Simulation summary

Q: What does r²SCAN give for LaRhIn5 in P4/mmm, No. 123?
A: The 5d-projected electron count per La site in the occupied bands is 2.5, the centre of gravity of the occupied La 5d states with respect to the Fermi energy is -2.37 eV, the 4f-projected electron count per La site in the occupied bands is 0.1, the centre of gravity of the occupied La 4f states with respect to the Fermi energy is -1.28 eV, the 4d-projected electron count per Rh site in the occupied bands is 8.4 and the centre of gravity of the occupied Rh 4d states with respect to the Fermi energy is -2.42 eV.